{"formula": "gaseous [BiF3]2", "xc": "PBE0-D3(BJ)", "μ [D]": 2.77, "energy of the highest occupied molecular orbital [eV]": -9.93, "calculated E_LUMO − E_HOMO [eV]": 7.46, "zero point energy [kJ/mol]": 29.8, "S°(298 K) [J/(mol K)]": 477, "harmonic frequency of the strongest IR band [1/cm]": 542}
{"formula": "gas-phase reaction AlMe2(hfac) → AlMe2 + hfac", "case": "hfac: hexafluoroacetylacetonato", "xc": "PBE0-D3(BJ)", "Al-O internuclear distance to the outgoing ligand in the undissociated reactant [Å]": 1.876, "Wiberg-Mayer bond order to the leaving group (total)": 0.90, "Q_Bader(L), L = leaving ligand, reactant geometry [e]": -0.90, "electronic dissociation energy with fragments kept at their geometries in the reactant [kJ/mol]": 618}
{"formula": "epitaxial Al strained to the in-plane lattice of Pt(110)", "xc": "RPBE", "remark": "the same calculation in r2SCAN+rVV10 missed its lab check on wetting; includes a change of the substrate itself", "layer-resolved formation energy per atom, ML 3, relative to unstrained bulk metal [eV]": -0.29}
{"formula": "aqueous oxidation of the Si-Si bond of Si(SiH3)(CH3)(OH)-SiH3 (a cluster model of silicon with carbon) by HO2⁻", "case": "3 further explicit waters, etchant at 1 mol/L, multistep oxidation", "xc": "ωB97M-V/SMD//B3LYP-D4", "remark": "this method missed its lab check", "G(reactant complex) − G(separated reactants) at 25 °C [kJ/mol]": -8.9, "ΔG of TS1 for Si-O bond formation at 25 °C with respect to the separate reactants [kJ/mol]": 26.8, "ΔG(separated reactants → intermediate adduct) at 25 °C [kJ/mol]": 16.7, "G_rel of TS2 (Si–O formation + Si–Si scission + O–O scission + H transfer, 25 °C, zero at isolated reactants) [kJ/mol]": 24.4, "Gibbs free energy of the product complex relative to the separated reactants at 25 °C [kJ/mol]": -542.5}
{"formula": "antiparallel bilayer of MoSe2 in AbA BaB stacking", "case": "sites lettered from the bottom, anions in capitals", "xc": "LDA", "remark": "not checked against measurements", "distance from the top atomic plane of the lower layer to the bottom atomic plane of the upper layer [Å]": 3.046, "wavenumber of the rigid-layer shear mode [1/cm]": 20.7, "rigid-layer breathing mode frequency [1/cm]": 32.5}
{"formula": "[Sc(C2H5NO2)(OH)(H2O)4]²⁺ in aqueous solution", "case": "pentagonal bipyramidal, singlet, ligand bound by 2 carboxyl O, protonated at amine N; ligand, in any protonation state: glycinate", "xc": "ωB97M-V/SMD//B3LYP-D4 with no outer waters", "intrinsic atomic orbital (IAO) charge of the Sc atom [e]": 1.40, "intrinsic atomic orbital charge on the glycinate ligand [e]": 0.38, "mean net charge per inner-sphere water molecule in the intrinsic atomic orbital basis [e]": 0.18, "OH ligand charge (IAO) [e]": -0.48, "most positive H atomic charge (IAO) [e]": 0.438}
{"formula": "SiMeCl3 adsorbed on hydroxylated monoclinic ZrO2(-111), with 4.5 bridging OH per nm²", "case": "coverage 0.75 per nm², intact", "xc": "r2SCAN+rVV10", "remark": "partly dissociated, with a bond stretched by over 18%; at best metastable, as a reacted form is lower in r2SCAN+rVV10; a bond of the surface opens", "distortion energy of the surface on adsorption [eV]": 3.35, "molecular deformation energy on adsorption [eV]": 5.18, "interaction energy between the distorted adsorbate and distorted surface [eV]": -10.34, "nonlocal correlation contribution to the adsorption energy (dispersion) [eV]": -0.60}
{"formula": "substrate-free HfO2 film 8 cation layers thick, cut parallel to the (110) plane of the monoclinic P21/c crystal", "case": "with 1 HCl taken up on each face per 38 Å² cell", "xc": "r2SCAN on r2SCAN+rVV10 geometries", "remark": "not checked against measurements", "surface energy σ (mean of both faces, relative to the crystal and free HCl at 0 K) [J/m²]": 0.63, "total energy referenced to the bulk monoclinic (P21/c) crystal and isolated HCl molecules at T = 0 K [meV per cation]": 186.6, "average adsorption energy E_ads per HCl molecule, referenced to the clean slab (negative if favourable) [eV]": -2.438}